At the rev-vdW-DF2 level, the dissociation of SiCl3OC(CH3)(CHC(CH3)(O))* into SiCl2OC(CH3)(CHC(CH3)(O))* and Cl* on Si-terminated IrSi(011) (lattice parameters b < a < c) shows a transition-state Si–Cl bond length for the bond being broken of 2.33 Å, a transition-state imaginary-mode wavenumber with immobile slab atoms, sign dropped of 123 cm⁻¹, a q_ads(TS), net Bader charge of -1.65 e and a ZPE correction to the forward barrier of -0.02 eV.

At the rev-vdW-DF2 level, SiCl3OC(CH3)(CHC(CH3)(O))* → SiCl2OC(CH3)(CHC(CH3)(O))* + Cl* on Ni/Si-terminated NiSi(111) (remark: the saddle is mainly another motion than the bond's breaking) shows a transition-state Si–Cl bond length for the bond being broken of 2.10 Å, a transition-state imaginary-mode wavenumber with immobile slab atoms, sign dropped of 102 cm⁻¹, a q_ads(TS), net Bader charge of -1.70 e and a ZPE correction to the forward barrier of -0.03 eV.

At the rev-vdW-DF2 level, SiCl3N(CH3)2(ads) → SiCl2N(CH3)2(ads) + Cl(ads) on TiSi(210) (Si termination, b < c < a setting) shows a transition-state Si–Cl bond length for the bond being broken of 2.11 Å, a transition-state imaginary-mode wavenumber with immobile slab atoms, sign dropped of 56 cm⁻¹, a q_ads(TS), net Bader charge of -0.31 e and a ZPE correction to the forward barrier of 0.01 eV.

According to rev-vdW-DF2, chlorine loss from adsorbed SiCl2I2 (SiCl2I2* → SiClI2* + Cl*) on the Mo/Si-terminated (110) slab of tetragonal MoSi2 has a transition-state Si–Cl bond length for the bond being broken of 3.65 Å, a transition-state imaginary-mode wavenumber with immobile slab atoms, sign dropped of 25 cm⁻¹, a q_ads(TS), net Bader charge of -0.88 e and a ZPE correction to the forward barrier of -0.01 eV.

At the rev-vdW-DF2 level, the reaction SiBrCl3* → SiBrCl2* + Cl* on Si-terminated TaSi2(10-12) shows a transition-state Si–Cl bond length for the bond being broken of 2.17 Å, a transition-state imaginary-mode wavenumber with immobile slab atoms, sign dropped of 89 cm⁻¹, a q_ads(TS), net Bader charge of -0.23 e and a ZPE correction to the forward barrier of -0.02 eV.

According to rev-vdW-DF2, the elementary step SiCl2N(C(CH3)(NCH3))(CH3)* → SiClN(C(CH3)(NCH3))(CH3)* + Cl* on CsCl-structured RuSi(110) with mixed Ru/Si termination has a transition-state Si–Cl bond length for the bond being broken of 2.77 Å, a transition-state imaginary-mode wavenumber with immobile slab atoms, sign dropped of 47 cm⁻¹, a q_ads(TS), net Bader charge of -0.30 e and a ZPE correction to the forward barrier of -0.02 eV.

According to rev-vdW-DF2, Cl atom transfer from adsorbed SiCl2I to the Si-terminated C54-TiSi2(111) surface, leaving SiClI* has a transition-state Si–Cl bond length for the bond being broken of 2.80 Å, a transition-state imaginary-mode wavenumber with immobile slab atoms, sign dropped of 64 cm⁻¹, a q_ads(TS), net Bader charge of -0.81 e and a ZPE correction to the forward barrier of -0.01 eV.

According to rev-vdW-DF2, the reaction SiCl2OCH(CH2N(CH3)2)(CH3)* → SiClOCH(CH2N(CH3)2)(CH3)* + Cl* on Si-terminated NiSi2(111) has a transition-state Si–Cl bond length for the bond being broken of 3.04 Å, a transition-state imaginary-mode wavenumber with immobile slab atoms, sign dropped of 66 cm⁻¹, a q_ads(TS), net Bader charge of -0.62 e and a ZPE correction to the forward barrier of -0.04 eV.

At the rev-vdW-DF2 level, cleavage of chlorine from surface-bound SiClN(CH3)2, with SiN(CH3)2 and Cl both staying adsorbed, on NbSi2(10-12) terminated by silicon shows a transition-state Si–Cl bond length for the bond being broken of 2.52 Å, a transition-state imaginary-mode wavenumber with immobile slab atoms, sign dropped of 81 cm⁻¹, a q_ads(TS), net Bader charge of -0.55 e and a ZPE correction to the forward barrier of -0.04 eV.

According to rev-vdW-DF2, the reaction SiCl3N(C(CH3)(NCH3))(CH3)* → SiCl2N(C(CH3)(NCH3))(CH3)* + Cl* on Si-terminated CoSi2(111) (remark: the saddle is mainly another motion than the bond's breaking) has a transition-state Si–Cl bond length for the bond being broken of 2.19 Å, a transition-state imaginary-mode wavenumber with immobile slab atoms, sign dropped of 30 cm⁻¹, a q_ads(TS), net Bader charge of -0.67 e and a ZPE correction to the forward barrier of -0.04 eV.